Calculations on the gas-phase reaction BMe3(NH3) → BMe3 + NH3 with PBE0-D3(BJ) yield a B-L bond length in the reactant (L = leaving ligand, bound through N) of 1.670 angstrom, a total Wiberg-Mayer bond order to the dissociating ligand of 0.67, a reciprocal of the compliance constant of the bond that breaks of 143 N/m, a net Bader charge on the leaving group in the reactant of 0.08 e and a D_e (frozen fragment geometries) of 143 kJ mol⁻¹.
Calculations on the reaction O-[C3H9Si]* + AlMe3 → O-AlMe2* + [C3H9Si]Me (AlMe3 = trimethylaluminium) at a full inhibitor layer of (dimethylamino)trimethylsilane (bound by SiMe3(NMe2) + H* → SiC3H9* + C2H7N; 2.7 per nm²) on amorphous Al2O3 with 7.2×10¹⁴ OH/cm² (1.11 nm² cell) with ωB97M-V//r2SCAN+rVV10 (remark: not checked against measurements; one patch of a glass that a learned potential made; the slab has a lower form) yield a transition-state energy relative to the separated reactants of 0.44 eV, a barrier height measured from the adsorbed state of 1.48 eV, an energy of the adsorbed products relative to the separated reactants of -0.63 eV and a reaction energy to the fully separated products, referenced to the separated reactants of 0.06 eV.
With RPBE, we obtain for a single Ta adatom on Co(0001) (unreacted with the surface) (remark: the same calculation in r2SCAN+rVV10 missed its lab check) an adatom adsorption energy vs. free atom, sign chosen so that positive means bound of 6.01 eV.
Calculations on Si–N bond cleavage by HF together with H3O⁺ in the silicon nitride cluster model SiH(OH)2-NHSiH3 in aqueous solution (3 further explicit waters, etchant at 1 mol/L, its parts already together, associative path) with PBE0-D3(BJ)/SMD//B3LYP-D4 (remark: this method missed its lab check) yield a Gibbs free energy of the reactant complex relative to the separated reactants at 25 °C of 16.3 kJ mol⁻¹, a relative Gibbs energy of TS1 (Si-F bond forming and H transfer, 25 °C, separated reactants taken as zero) of 28.5 kJ mol⁻¹, a ΔG(INT) vs. separated reactants (adduct, 25 °C) of -25.4 kJ mol⁻¹, a ΔG_TS2 relative to the free reactants (Si-N breaking, T = 25 °C) of -15.5 kJ mol⁻¹ and a product-complex free energy at 25 °C, referenced to the free reactants of -64.6 kJ mol⁻¹.
With r2SCAN+rVV10, we obtain for germanium-doped Hf0.5Zr0.5O2 in the polar Pca2_1 phase, Ge on 6.25% of cation sites ((111) film at -2% biaxial strain, one quasi-random Hf15Zr15Ge2O64 cell, lowest unconstrained path found for polarization reversal in 32 formula units) (remark: not checked against measurements; the path passes a structure below both polar states) a ferroelectric switching barrier of 1.2 meV per formula unit.
Calculations on gaseous BMe(OH) (name: hydroxo(methyl)boron) with ωB97X-D3(BJ) yield a B partial atomic charge (Hirshfeld) of 0.11 e, a Hirshfeld charge on the CH₃ ligand of -0.05 e, a q_Hirshfeld(OH) of -0.06 e, a Hirshfeld ρ_s(B) of 0.75, a Hirshfeld spin population of the methyl group of 0.13 and a Hirshfeld fragment spin population ρ_spin of the hydroxo ligand of 0.12.
With rev-vdW-DF2, we obtain for SiHOC(CH3)(CHC(CH3)(O))* → SiH* + acac* on Rh(111) (acac: acetylacetonate) (remark: the saddle has no imaginary mode on a rigid slab) an oxygen-silicon distance in the activated complex (bond being broken) of 2.20 angstrom, a net Bader charge of the adsorbate at the transition state of 0.17 e and a ZPE difference between transition state and initial state of -0.04 eV.
Calculations on the gas-phase reaction InMe2(NEt2) → InMe(NEt2) + Me with ωB97M-V//PBE0-D3(BJ) (remark: not checked against measurements) yield a bond-breaking enthalpy at 298 K of 270.9 kJ mol⁻¹, a ΔG_rxn at 298 K and 1 bar of 224 kJ mol⁻¹, a ΔG_rxn at 500 K and 1 bar of 190 kJ mol⁻¹ and a ΔG_rxn at 700 K and 1 bar of 156 kJ mol⁻¹.
With RPBE//rev-vdW-DF2, we obtain for SiH adlayer on the Ni(111) surface (0.85 nm² cell) (remark: not checked against measurements; at best metastable in rev-vdW-DF2) a mean energy of formation per adsorbate from SiH4(g) and H2(g) at 15.3 per nm² of -0.23 eV.
Calculations on the aqueous oxidation of the Si-H bond of Si(OSiH3)(SiH3)(OH)-H (a cluster model of silicon with oxygen) by HO2⁻ (3 further explicit waters, etchant at 1 mol/L, multistep oxidation) with PBE0-D3(BJ)/SMD//B3LYP-D4 (remark: this method missed its lab check) yield an activation free energy at 25 °C (largest rise from the reactants or any earlier minimum) of 46.6 kJ mol⁻¹ and a lg(k/s⁻¹) per bond from Eyring theory at 25 °C and c(etchant) = 1 mol/L of 4.6.
Calculations on AlCl3I adsorbed on Al-terminated θ-CuAl2(001) with optB88-vdW//rev-vdW-DF2 (remark: the same calculation in rev-vdW-DF2 missed its lab check; some starts fell apart, so it may be short-lived) yield an E_form using solid Al and HCl, HI and H2 gases as references of -6.79 eV.
With r2SCAN+rVV10, we obtain for wurtzite ZnO alloyed with Cd at 25% of the cation sites ((0001) film at -1% biaxial strain, one quasi-random Zn36Cd12O48 cell, single domain) (remark: not checked against measurements) a piezoelectric modulus e33 of 1.32 C/m2, a piezoelectric modulus e31 of -0.75 C/m2, a piezoelectric modulus e15 of -0.59 C/m2 and an effective thin-film piezoelectric coefficient e31,f of -1.50 C/m2.
Calculations on [MoO2(HPO4)(OH)(H2O)2]− in water (distorted octahedral, singlet, ligand bound by 1 phosphoryl O, protonated at phosphoryl O; ligand, in any protonation state: phosphate) with ωB97M-V/SMD//B3LYP-D4 with no outer waters yield a net atomic charge of molybdenum from intrinsic atomic orbitals of 1.88 e, a total IAO charge on coordinated HPO4 of -1.35 e, a mean IAO charge per oxido ligand of -0.61 e, an average H2O ligand charge (IAO) of 0.05 e, an OH ligand charge (IAO) of -0.41 e and an IAO charge on the most positive H of 0.431 e.
With r2SCAN+rVV10, we obtain for the reaction O-H* + MoO2Br2 → O-MoOBr2(OH)* on TiN(111) with a full monolayer of O at the next-layer N lattice sites and 1/3 ML H bonded to O (0.93 nm² cell) (remark: this method missed its lab check on barriers; crowded by its periodic images; the adsorbed molecule is an ion) a barrier height measured from the adsorbed state of 0.00 eV.
Calculations on a freestanding nanowire (growth direction [10-10], diameter 0.57 nm) of tantalum nitride (P-6m2, no. 187) (12 atoms per repeat, as Ta6N6, 300 K, current along the wire) with DFT (r2SCAN) (remark: not checked against measurements; magnetic here, unlike the bulk, perhaps spuriously; not relaxed again in its lowest spin state; another spin state competes) yield a ballistic conductance G_b with E_F shifted by -0.2 eV of 0.624 G₀, a ballistic conductance G_b with E_F shifted by -0.1 eV of 0.378 G₀, a ballistic conductance G_b with E_F shifted by +0.1 eV of 0.528 G₀ and a ballistic conductance G_b with E_F shifted by +0.2 eV of 1.06 G₀.
Calculations on the reaction HF(g) → HF(surface, split or whole) on HfO2 (amorphous, initially bare) after HF adsorption to a surface coverage of 7.5 per square nanometer (1.20 nm² cell) with r2SCAN+rVV10 (remark: not checked against measurements; a rebuilt layer, which a real surface needn't reach; one patch of a glass that a learned potential made) yield an integral reaction energy at this coverage, averaged from zero coverage of -1.71 eV and a mean reaction energy between 5.0 nm⁻² and this coverage of -1.29 eV.
With hybrid DFT (HSE06), we obtain for wurtzite AlN with La on 25% of the cation sites, with the dopants confined to every second basal plane (stress-free, Al36La12N48 cell) a static relative permittivity ε_r normal to c at constant strain of 12.99 and a static dielectric constant parallel to c at constant strain, ε_∥^S of 12.33.
With DD-RSH-CAM, we obtain for Sr-site La in cubic strontium titanate (Pm-3m, no. 221) (remark: less sure for a partly filled d or f shell; this method missed its lab check) an ε(+1/0) − E_v of 3.96 eV and an E_c − ε(+1/0) of 0.31 eV.
Calculations on PdBi (P63/mmc, no. 194) (r2SCAN structure) with DFT-PBEsol yield a ρλ along the a axis at constant λ of 9.72 ×10⁻¹⁶ Ω m², a ρλ along the c axis at constant λ of 11.6 ×10⁻¹⁶ Ω m² and a ρ·λ (constant-MFP model, with ρ taken as 3/Tr σ) of 10.3 ×10⁻¹⁶ Ω m².
Calculations on an O atom (bonded to 1 In, 1 Ga and 2 Zn; 2.96 Å from the defect) at an O vacancy holding one H (charge -1; as H on metal; the missing O was bonded to 2 Ga and 1 Zn; nearest metals Ga at 1.6 Å, Zn at 1.7 Å, Ga at 2.1 Å, Ga at 3.1 Å and Zn at 3.5 Å) in amorphous InGaZnO4 (cooled at 3 K/ps) with DFT (r2SCAN) (remark: such values missed their lab check; a learned potential made the glass; it may ionize in a larger cell; metals trap two of the electrons, and in HSE06 such forms are almost never as stable as charge +1; the sign means little, as η is near 1) yield a ¹⁷O quadrupole coupling constant (C_Q) of 2.11 MHz and an electric-field-gradient (EFG) asymmetry η of 0.90.
With rev-vdW-DF2, we obtain for SiCl3I* → SiCl2I* + Cl* on the Si-terminated tetragonal MoSi2(112) surface (remark: not checked against measurements) a ΔE of reaction with adsorbates at infinite separation of -1.50 eV.
Calculations on diamond-structure Si (Fd-3m) in which Al replaces 1.56% of the atoms (N_Al = 7.7×10²⁰ cm⁻³) (periodic array of neutral dopants, at the undoped r2SCAN lattice, no spin-orbit coupling) with TASK on r2SCAN geometries (remark: not checked against measurements) yield a number of mobile holes per impurity atom of 1.
With rev-vdW-DF2, we obtain for an ordered monolayer of the thiol C8H18S (R-SH → RS* + ½ H2, R = octyl) on bare Ru(0001) (4.54 molecules per nm², 2 per cell) (remark: not checked against measurements) an energy change per molecule on reaction of the gas with the uncoated surface (negative if energy is released) of -2.74 eV, a ΔE_rxn per unit area (vs uncoated surface + gas, negative if exothermic) of -12.4 eV/nm² and a work function of the bare surface of 5.34 eV.
Calculations on the reaction Si-O + H2S → Si-SH + H-O of one molecule with one Si-O bond in amorphous SiO2 (at one 1.64 Å bond picked for a low transition state, with the attacked Si bonded to 4 O, and the leaving O to 2 Si at an angle of 128° to the bond) with transition-state theory on r2SCAN+rVV10 (remark: not checked against measurements; a learned potential made the glass; no tunnelling or back reaction) yield a log₁₀ A (pre-exponential factor A in s⁻¹, with zero-point correction, 900 °C) of 12.7.